rVV10 predicts that ordered SnS0.25Se1.75 [Cm, monoclinic] (remark: doubtful: the gap is so narrow that the bands may be inverted) has a harmonic mean of the directional hole effective masses of 0.551 m0.
BEEF-vdW gives Zr5Ga2Sb [Fmmm, orthorhombic] a near-Fermi-level density of states (DOS, window half-width ≈ 0.4 eV) of 1.143 states/eV per atom.
hybrid DFT (HSE06) gives the (10-10) surface of Hf6AlAs2 [P-62m] (18.8 Å film) (remark: doubtful: it includes the strain energy of another functional's geometry) a surface formation energy of 1.9 J/m².
DFT (r2SCAN) gives the (0001) surface of CaZrO3 [R-3] (10.1 Å film) a calculated electronic band gap of 4.0 eV.
DFT (r2SCAN) gives silver replacing platinum (Ag_Pt) in PtGe2 [Pnnm, orthorhombic] (site fraction 1/8) a near-Fermi-level density of states (DOS, window half-width ≈ 0.4 eV) of 0.319 states/eV per atom.
TASK gives Mn2ZrWO8 [Cmmm, orthorhombic] (remark: not the ground state) a net magnetization of 0.7 μ_B/atom.
HSE12 gives the Ba2CaAg2S4(010) surface [C2/m, monoclinic] (4.0 Å thick film) an ionization potential (IP) of 4.6 eV.
DFT (r2SCAN) gives a neutral Nb-on-Hf antisite (site 1 of 2) in Hf3NbTi2C6 [C2/m] (24-atom cell) a mean radial shift ⟨Δr⟩ of the defect's first neighbours (negative if inward) of -0.028 Å and a maximum host-atom displacement of 0.031 Å.